First-principles data

| Formula | Case | Functional | Remark | Result |
|---|---|---|---|---|
| OH-covered Cu₂O(100) (5.6 bridging OH per nm²), a model for native Cu oxide | reaction Hf(NMe2)4 → Hf(NMe2)3* + NMe2* (Hf(NMe2)4 = tetrakis(dimethylamido)hafnium) at a full inhibitor layer of butylphosphonic acid (bound by BuPO3H2 + OH* → PC4H10O3* + H2O; 5.6 per nm²), lateral cell area: 1.43 nm² | HSE06-D3(BJ)//r²SCAN+rVV10 | not checked against measurements; a surface atom is drawn up, over an unknown barrier; an inhibitor lifts off the surface, over an unknown barrier; from a constrained structure, not a true saddle; includes a rearrangement of the surface; its electronic state is in doubt | transition-state energy (relative to the separated reactants) 6.72 eV; activation barrier (from the adsorbed state) 7.28 eV |
| a-SiO₂ slab with 4.1 surface OH per nm² | reaction Ru(tmm)(CO)3 → Ru(tmm)(CO)2* + CO (Ru(tmm)(CO)3 = tricarbonyl(trimethylenemethane)ruthenium) at a full inhibitor layer of trimethoxy(propyl)silane (bound by Si(nPr)(OMe)3 + H* → SiC5H13O2* + CH4O; 2.8 per nm²), less one molecule per cell,, lateral cell area: 1.45 nm² | HSE06-D3(BJ)//r²SCAN+rVV10 | not checked against measurements; an unconfirmed saddle; one patch of a glass that a learned potential made; the slab has a lower form | transition-state energy (relative to the separated reactants) 1.14 eV; activation barrier (from the adsorbed state) 1.99 eV; shift of the transition-state energy by the inhibitor (inhibited less uninhibited surface, each at its best site) 0.20 eV |
| amorphous InGaZnO4 with 6.9 OH per nm² | reaction O-H* + Hf(NMe2)4 → O-Hf(NMe2)3* + HNMe2 (Hf(NMe2)4 = tetrakis(dimethylamido)hafnium) at a full inhibitor layer of aniline (bound by aniline + OH* → C6H6N* + H2O; 4.3 per nm²), less one molecule per cell,, 1.16 nm² cell | rev-vdW-DF2//r²SCAN+rVV10 | not checked against measurements; one patch of a glass that a learned potential made; the slab has a lower form | transition-state energy (relative to the separated reactants) 0.23 eV; activation barrier (from the adsorbed state) 1.04 eV; shift of the transition-state energy by the inhibitor (inhibited less uninhibited surface, each at its best site) 1.86 eV; reaction energy (from the separated reactants to the adsorbed products) -0.44 eV; reaction energy (from the separated reactants to the separated products) -0.58 eV |
| bare ruthenium(0001) | reaction [C2H5S]* + Ru(EtCp)2 → EtCp* + [C2H5S]Ru(EtCp) (Ru(EtCp)2 = bis(ethylcyclopentadienyl)ruthenium) at a full inhibitor layer of diethyl sulfide (bound by Et2S → C2H5S* + C2H5*; 2.5 per nm²), lateral cell area: 1.57 nm² | rev-vdW-DF2//r²SCAN+rVV10 | not checked against measurements; from a constrained structure, not a true saddle | transition-state energy (relative to the separated reactants) 1.77 eV; activation barrier (from the adsorbed state) 2.48 eV |
| TiN(111) with a full monolayer of O at the next-layer N lattice sites and 1/3 ML H bonded to O | reaction O-H* + MoO2Cl2 → O-MoOCl2(OH)*, lateral cell area: 0.93 nm² | rev-vdW-DF2//r²SCAN+rVV10 | r2SCAN+rVV10 missed its lab check on barriers | transition-state energy (relative to the separated reactants) -0.91 eV |
| clean C54-TiSi₂(001) surface | reaction MoO2Cl2 → MoOCl2* + O* at a full inhibitor layer of aniline (bound by aniline → C6H6N* + H*; 4.5 per nm²), lateral cell area: 1.57 nm² | optB88-vdW//r²SCAN+rVV10 | not checked against measurements; the slab has a lower form; the top may be a constrained point on the way into the layer | transition-state energy (relative to the separated reactants) 0.86 eV; shift of the transition-state energy by the inhibitor (inhibited less uninhibited surface, each at its best site) 5.81 eV |
| a-Al₂O₃ slab with 7.2 surface OH per nm² | reaction O-H* + Hf(NMe2)4 → O-Hf(NMe2)3* + HNMe2 (Hf(NMe2)4 = tetrakis(dimethylamido)hafnium) at a full inhibitor layer of ethanol (bound by EtOH + OH* → C2H5O* + H2O; 5.4 per nm²), less one molecule per cell,, lateral cell area: 1.11 nm² | optB88-vdW//r²SCAN+rVV10 | not checked against measurements; from a constrained structure, not a true saddle; one patch of a glass that a learned potential made; the slab has a lower form | transition-state energy (relative to the separated reactants) 0.24 eV; activation barrier (from the adsorbed state) 1.44 eV |
| GeO₂ (amorphous) | reaction Ge-O + HF → Ge-F + H-O of one molecule with one Ge-O bond, one bond chosen for product stability, 1.77 Å long, coordination 4 O at the attacked Ge and 2 Ge at the leaving O, angle at that O 114° | r²SCAN+rVV10 | barely checked against measurements; a learned potential made the glass; probably about 0.2 eV too low, to judge by coupled cluster on molecules | transition-state energy (relative to the free gas and the empty glass) 0.03 eV; activation barrier (from the molecule's lowest state beside the bond) 0.48 eV |
| a-HfO₂ slab with 6.7 surface OH per nm² | reaction [C5H13O2Si]* + Ru(tmm)(CO)3 → [C5H13O2Si]Ru(tmm)(CO)2* + CO (Ru(tmm)(CO)3 = tricarbonyl(trimethylenemethane)ruthenium) at a full inhibitor layer of trimethoxy(propyl)silane (bound by Si(nPr)(OMe)3 + H* → SiC5H13O2* + CH4O; 2.5 per nm²), lateral cell area: 1.19 nm² | HSE06-D3(BJ)//r²SCAN+rVV10 | not checked against measurements; one patch of a glass that a learned potential made | transition-state energy (relative to the separated reactants) 1.37 eV; activation barrier (from the adsorbed state) 1.89 eV; reaction energy (from the separated reactants to the adsorbed products) 1.18 eV; reaction energy (from the separated reactants to the separated products) 1.19 eV |
| bare copper(111) | reaction Ru(dmbd)(CO)3 → Ru(CO)3* + dmbd* (Ru(dmbd)(CO)3 = tricarbonyl(2,3-dimethylbutadiene)ruthenium) at a full inhibitor layer of butylphosphonic acid (bound by BuPO3H2 → PC4H10O3* + ½ H2; 5.4 per nm²), less one molecule per cell,, lateral cell area: 1.48 nm² | optB88-vdW//r²SCAN+rVV10 | not checked against measurements; a surface atom is drawn up, over an unknown barrier; from a constrained structure, not a true saddle; the inhibitors move aside, over an unknown barrier; the reference layer relaxed to a lower form | transition-state energy (relative to the separated reactants) 2.69 eV; activation barrier (from the adsorbed state) 3.33 eV |
| amorphous Si₂N₂O surface terminated with 1.7 NH₂, 3.4 OH and 3.4 NH groups per nm² | reaction O-H* + MoCl5 → O-MoCl4* + HCl at a full inhibitor layer of (dimethylamino)trimethylsilane (bound by SiMe3(NMe2) + H* → SiC3H9* + C2H7N; 2.5 per nm²), less one molecule per cell,, lateral cell area: 1.18 nm² | HSE06-D3(BJ)//r²SCAN+rVV10 | not checked against measurements; an unconfirmed saddle; its edge-sharing tetrahedra may be unusually reactive; one patch of a glass that a learned potential made; the slab has a lower form | transition-state energy (relative to the separated reactants) -0.34 eV; shift of the transition-state energy by the inhibitor (inhibited less uninhibited surface, each at its best site) 0.74 eV |
| borophosphosilicate glass (BPSG) with 3 B and 2 P atoms per 14 Si atoms (Si₂₈B₆P₄O₇₅ cell) | reaction B-O + H2 → B-H + H-O of one molecule with one B-O bond, single site picked for low TS energy, d(B–O) = 1.35 Å, attacked B coordination 3 O, leaving O coordination 1 B + 1 Si, ∠B–O–Si = 134° | PBE0-D3(BJ) on r²SCAN+rVV10 geometries | barely checked against measurements; the glass is a bond-switching model; probably about 0.2 eV too low, to judge by coupled cluster on molecules; the highest of 2 saddles; the attacked bond doesn't fully break | transition-state energy (relative to the free gas and the empty glass) 0.83 eV; activation barrier (from the molecule's lowest state beside the bond) 0.69 eV |